Computed values

rev-vdW-DF2 run on In4C2Ge (R3m) finished: lattice parameter a = 3.579 angstrom, unit-cell edge length c = 39.42 angstrom, mass density = 6.331 g/cm3, average nearest-neighbor distance ⟨dNN⟩ = 2.439 angstrom, min. C–1NN distance = 2.148 angstrom, longest C bond length in the first coordination shell = 2.409 angstrom
r2SCAN+rVV10 run on ordered AlP₀.₅Sb₀.₅ (R3m) finished: theoretical band gap Eg = 0.7 eV
PW91 run on AlVO4 (I-4m2) finished: hole conductivity effective mass (directional harmonic mean) = 1.937 m_0
GGA-PBEsol run on Ti2Mo2CN (Imm2) finished: lattice parameter a = 4.179 angstrom, length of lattice vector b = 4.201 angstrom, unit-cell edge length c = 8.367 angstrom, mass density = 7.091 g/cm3, average nearest-neighbor distance ⟨dNN⟩ = 2.030 angstrom, min. N–1NN distance = 1.989 angstrom